First-principles data

ensemble Monte Carlo (on r2SCAN's valleys corrected by HSE06) predicts that monoclinic gallium(III) sulfide [Cc, no. 9] (bands: hse06, direction: fastest, kelvin: 600, field: 100, length: 50) has a maximum electron drift velocity (T = 600 K) of 0.79 10⁷ cm/s, a field strength at which the electron drift velocity rises to 90% of its maximum (T = 600 K) of 69 kV/cm, an electric field at peak electron drift velocity at 600 K of 96 kV/cm, a 600 K electron velocity roll-off from the peak field E_p to 2E_p of 30 %, a 600 K electron drift velocity under an applied field of 100 kV/cm of 0.79 10⁷ cm/s and an average energy per electron at 600 K in an electric field of 100 kV/cm of 0.241 eV.

ensemble Monte Carlo (on r2SCAN's valleys corrected by HSE06) predicts that Mg3N2 [R-3c] (bands: hse06, direction: fastest, kelvin: 600, field: 100, length: 50) has a maximum electron drift velocity (T = 600 K) of 2.62 10⁷ cm/s, a field strength at which the electron drift velocity rises to 90% of its maximum (T = 600 K) of 160 kV/cm, an electric field at peak electron drift velocity at 600 K of 220 kV/cm, a 600 K electron velocity roll-off from the peak field E_p to 2E_p of 32 %, a 600 K electron drift velocity under an applied field of 100 kV/cm of 1.72 10⁷ cm/s and an average energy per electron at 600 K in an electric field of 100 kV/cm of 0.133 eV.

ensemble Monte Carlo (on r2SCAN's valleys corrected by HSE06) gives chalcopyrite zinc tin phosphide (bands: hse06, direction: fastest, kelvin: 600, field: 100, length: 50) a maximum electron drift velocity (T = 600 K) of 0.54 10⁷ cm/s, a field strength at which the electron drift velocity rises to 90% of its maximum (T = 600 K) of 7.1 kV/cm, a 600 K electron velocity roll-off from the peak field E_p to 2E_p of 11 %, a 600 K electron drift velocity under an applied field of 100 kV/cm of 0.48 10⁷ cm/s, an average energy per electron at 600 K in an electric field of 100 kV/cm of 0.383 eV and a 600 K electron v_avg from x = 0 to 50 nm under an applied field of 100 kV/cm of 0.75 10⁷ cm/s.

ensemble Monte Carlo (on r2SCAN's valleys corrected by HSE06) gives tetragonal lithium metaborate (bands: hse06, direction: fastest, kelvin: 600, field: 100, length: 50) a maximum electron drift velocity (T = 600 K) of 2.06 10⁷ cm/s, a field strength at which the electron drift velocity rises to 90% of its maximum (T = 600 K) of 1000 kV/cm, an electric field at peak electron drift velocity at 600 K of 1400 kV/cm, a 600 K electron velocity roll-off from the peak field E_p to 2E_p of 24 %, a 600 K electron drift velocity under an applied field of 100 kV/cm of 0.38 10⁷ cm/s and an average energy per electron at 600 K in an electric field of 100 kV/cm of 0.082 eV.

ensemble Monte Carlo (on r2SCAN's valleys corrected by HSE06, with an input set by hand) gives Zn3(PO4)2 [C2] (bands: hse06, direction: fastest, kelvin: 600, field: 100, length: 50, deformation: 1.33) (remark: with an input chosen by hand) a maximum electron drift velocity (T = 600 K) of 1.44 10⁷ cm/s, a field strength at which the electron drift velocity rises to 90% of its maximum (T = 600 K) of 850 kV/cm, a 600 K electron drift velocity under an applied field of 100 kV/cm of 0.19 10⁷ cm/s, an average energy per electron at 600 K in an electric field of 100 kV/cm of 0.083 eV, a 600 K electron v_avg from x = 0 to 50 nm under an applied field of 100 kV/cm of 0.18 10⁷ cm/s and an electron drift mobility in the field direction from Monte Carlo simulation at 600 K of 19 cm²/(V s).

ensemble Monte Carlo (on r2SCAN's valleys corrected by HSE06) predicts that B4 magnesium sulfide (bands: hse06, direction: fastest, kelvin: 600, field: 100, length: 50) has a maximum electron drift velocity (T = 600 K) of 1.23 10⁷ cm/s, a field strength at which the electron drift velocity rises to 90% of its maximum (T = 600 K) of 160 kV/cm, an electric field at peak electron drift velocity at 600 K of 220 kV/cm, a 600 K electron velocity roll-off from the peak field E_p to 2E_p of 29 %, a 600 K electron drift velocity under an applied field of 100 kV/cm of 0.73 10⁷ cm/s and an average energy per electron at 600 K in an electric field of 100 kV/cm of 0.106 eV.

ensemble Monte Carlo (on r2SCAN's valleys corrected by HSE06, with an input set by hand) predicts that Mg4ZnO5 [I4/m] (bands: hse06, direction: fastest, kelvin: 600, field: 100, length: 50, alpha: 0.15) (remark: with an input chosen by hand, still rising where the simulation ends) has a maximum electron drift velocity (T = 600 K) of 2.00 10⁷ cm/s.

ensemble Monte Carlo (on r2SCAN's valleys corrected by HSE06) gives α-zinc metaphosphate (bands: hse06, direction: fastest, kelvin: 600, field: 100, length: 50) a maximum electron drift velocity (T = 600 K) of 1.67 10⁷ cm/s, a field strength at which the electron drift velocity rises to 90% of its maximum (T = 600 K) of 980 kV/cm, a 600 K electron drift velocity under an applied field of 100 kV/cm of 0.20 10⁷ cm/s, an average energy per electron at 600 K in an electric field of 100 kV/cm of 0.082 eV, a 600 K electron v_avg from x = 0 to 50 nm under an applied field of 100 kV/cm of 0.20 10⁷ cm/s and an electron drift mobility in the field direction from Monte Carlo simulation at 600 K of 21 cm²/(V s).

ensemble Monte Carlo (on r2SCAN's valleys corrected by HSE06) predicts that YZnPO [P4/nmm, no. 129] (bands: hse06, direction: fastest, kelvin: 600, field: 100, length: 50) has a maximum electron drift velocity (T = 600 K) of 0.71 10⁷ cm/s, a field strength at which the electron drift velocity rises to 90% of its maximum (T = 600 K) of 240 kV/cm, a 600 K electron velocity roll-off from the peak field E_p to 2E_p of 9 %, a 600 K electron drift velocity under an applied field of 100 kV/cm of 0.37 10⁷ cm/s, an average energy per electron at 600 K in an electric field of 100 kV/cm of 0.133 eV and a 600 K electron v_avg from x = 0 to 50 nm under an applied field of 100 kV/cm of 0.36 10⁷ cm/s.